amorphous SiO2 with 4.1×10¹⁴ OH/cm², HfCl4 adsorbed on a full inhibitor layer of butylphosphonic acid (bound by BuPO3H2 + OH* → PC4H10O3* + H2O; 3.4 per nm²), less one molecule per cell,, A = 1.45 nm² per cell by transition-state theory on HSE06-D3(BJ)//r2SCAN+rVV10 (remark: not checked against measurements; one patch of a glass that a learned potential made; the slab has a lower form; with estimated vibrations) → Arrhenius parameter E_a of molecular desorption at 250 °C 2.41 eV, log10 of the first-order rate constant for molecular desorption in s⁻¹ at 150 °C -10.7, log10 of the first-order rate constant for molecular desorption in s⁻¹ at 250 °C -5.2, log10 of the first-order rate constant for molecular desorption in s⁻¹ at 350 °C -1.5
β-phase Si3N4(0001) covered by 6.0 OH and 6.0 NH per nm², MoCl5 adsorbed on a full inhibitor layer of (dimethylamino)trimethylsilane (bound by SiMe3(NMe2) + H* → SiC3H9* + C2H7N; 2.0 per nm²), less one molecule per cell,, A = 1.50 nm² per cell by transition-state theory on optB88-vdW//r2SCAN+rVV10 (remark: not checked against measurements; the slab has a lower form; with estimated vibrations) → Arrhenius parameter E_a of molecular desorption at 400 °C 1.46 eV, log10 of the first-order rate constant for molecular desorption in s⁻¹ at 250 °C 3.5, log10 of the first-order rate constant for molecular desorption in s⁻¹ at 400 °C 6.7, log10 of the first-order rate constant for molecular desorption in s⁻¹ at 550 °C 8.6